Computed values

formula, space group, case, method, bulk modulus [GPa], experimental value
CdS, F4̄3m, keeping the CdSe lattice, PET-OMat-S+D3(BJ) (machine-learned potential), 30, unstrained CdS (P63mc): bulk modulus 64.3 GPa
ordered GaSe₀.₈₇₅S₀.₁₂₅, Cm, -, MACE-MPA-0+D3(BJ) (machine-learned potential), 36, -